Calculated properties

Si2N2O, recoiling N atom, sinoite structure, axes c < b < a, bonded to 3 Si, 200-atom cell at 0 K, kicked along [0.24 -0.08 -1], 35° from pointing at a bonded neighbour, on a line that passes 1.0 Å from the Si atom 1.4 Å ahead, one trajectory after a recoil of 20.6 eV; PBEsol on r²SCAN geometries (remark: not checked against measurements); excess potential energy ΔE_pot over the pristine lattice at the trajectory's highest-energy snapshot 15.91 eV